Al (Fm-3m), dissolved Co by optB86b-vdW on r²SCAN geometries (remark: the same calculation in r2SCAN missed its lab check on differences between solutes) → Q_vac (equilibrium, from the most stable site) 1.87 eV